Simulation summary

When Zr2Al [I4/mcm] (orientation-averaged, single crystal, diffuse surface scattering (p = 0)) is calculated with r²SCAN+SOC + a Boltzmann size-effect model (remark: not checked against measurements; its bulk resistivity comes from a calculation that missed its lab check), the ρ(295 K) of a square wire, w = h = 5 nm is 72.3 μΩ-cm, the ρ(295 K) of a square wire, w = h = 10 nm is 58.4 μΩ-cm, the ρ(295 K) of a square wire, w = h = 20 nm is 51.8 μΩ-cm and the ρ(295 K) of a square wire, w = h = 50 nm is 48.1 μΩ-cm.

When a Zn atom (bonded to 4 O and 1 H; to 4 O without the defect; 1.90 Å from the defect) at an O vacancy holding one H (charge +1; as H on metal; the missing O was bonded to 2 In, 1 Ga and 1 Zn; nearest metals Ga at 1.8 Å, Zn at 2.0 Å, In at 2.5 Å, In at 3.1 Å and In at 3.7 Å) in low-density amorphous InGaZnO4 (5.24 g/cm³) is calculated with r2SCAN meta-GGA (remark: not checked against measurements; a learned potential made the glass; without the cell's charged background, about 0.2 eV higher per unit of positive charge; with the core hole its sign may differ), the initial-state Zn 1s core-level shift (CLS) from the mean Zn binding energy in the defect-free film is 0.28 eV and the initial-state ΔBE(Zn 1s) vs. the same atom without the defect is -0.37 eV.

When gaseous SeH (name: selenium monohydride) is calculated with ωB97M-V//ωB97X-D3(BJ), the Se 4p weight in the excess-electron MO of the relaxed anion is 99 % and the √⟨r²⟩ of the excess-electron orbital at the anion's equilibrium structure is 1.5 Å.

We ran LAK on r²SCAN geometries on an O atom (bonded to 3 In; 3.74 Å from the defect) at an O vacancy (charge +2; the missing O was bonded to 3 In and 1 Zn; nearest metals Zn at 1.9 Å, In at 2.1 Å, In at 2.4 Å, In at 2.9 Å and In at 3.3 Å) in amorphous In-Zn oxide (In:Zn = 2:1) (remark: such values missed their lab check; a learned potential made the glass; includes a lasting rearrangement of the glass) and found that its ¹⁷O quadrupole coupling C_Q (eQV_zz/h) is 3.38 MHz.